Computed values

formula	symmetry	functional	relative energy E_rel vs. the NiAs-type polymorph [meV atom⁻¹]
ScTe	P-6m2, no. 187	RPA@r2SCAN	54.90